First-principles data

| compound | symmetry | method | remark | energy of mixing from Cu4In3Sn and Ag4In3Sn in the Pmm2 structure [meV/atom] |
|---|---|---|---|---|
| Cu2Ag2In3Sn | Pmm2 | LDA | doubtful: it includes the strain energy of another functional's geometry | 27.94 |